First-principles data

| crystal | symmetry | functional | result |
|---|---|---|---|
| HfNbTe₄ | P-3m1 | optB86b-vdW | computed E_gap 0.0 eV |
| Ba₂Pd₃Sb₄ | I4/mmm | r²SCAN | mass density 7.40 g/cm³; energy above the lowest-energy combination of other phases 38 meV atom⁻¹; cohesive energy E_c 3.80 eV per atom; DOS at the Fermi level 0.39 per eV per atom |